First-principles data

When tetragonal CoTa3 [P4/mmm] is calculated with PET-OMat-S (machine-learned potential), the bulk modulus K is 198 GPa.
When tetragonal As3Y2Zr [I4/mmm] is calculated with DFT-PBEsol, the bulk modulus K is 97 GPa.
When tetragonal Cu2Ti3 [I4/mmm] is calculated with EAM (force field), the bulk modulus K is 107 GPa.
We ran DFT-PBEsol on rhombohedral BiFeNaO6Ti [R3] (remark: doubtful) and found that its bulk modulus K is 129 GPa.
We ran DFT-PBEsol on monoclinic BiLaLi2S2Se2 [P2/m] and found that its bulk modulus K is 43 GPa.
We ran Stillinger-Weber (force field) on orthorhombic ordered Cd0.75Hg0.25S0.75Se0.25 [Amm2] and found that its bulk modulus K is 61 GPa.
We ran DFT-PBEsol on monoclinic ordered Na2ZrSe1.5S1.5 [Cm] and found that its bulk modulus K is 37 GPa.
We ran PET-OMat-S (machine-learned potential) on tetragonal ordered Al3Mo0.5W0.5Co2 [I4/mmm] and found that its bulk modulus K is 182 GPa.